r²SCAN+rVV10 gives Sn<sub>2</sub>TeSe<sub>2</sub> (R-3m, no. 166) a ΔH<sub>f</sub> of -0.33 eV atom⁻¹. r2SCAN predicts that Mg<sub>3</sub>IrAl<sub>3</sub>Si<sub>2</sub> (P-62m, no. 189) has a ΔH<sub>f</sub> of -0.37 eV atom⁻¹. r²SCAN+U gives MnInCl<sub>2</sub>F (P4/mmm, no. 123) a ΔH<sub>f</sub> of -1.74 eV atom⁻¹. r2SCAN gives SrRhCuGe2 (I-4m2) a ΔH<sub>f</sub> of -0.54 eV atom⁻¹.